Simulation summary

rutile SnO2 [P42/mnm], Sc on Sn's site, charge 0, spin 1/2, about Cs symmetry, nucleus: Sn with 6 O at 2.04 to 2.07 Å, 4.71 Å from the atom with the most spin / DD-PBE0 on HSE06 geometries (remark: the isotropic part lacks core polarization) / a_iso(¹¹⁹Sn): 12.6 MHz / ¹¹⁹Sn dipolar hyperfine coupling T (A∥ = a_iso + 2T): 0.26 MHz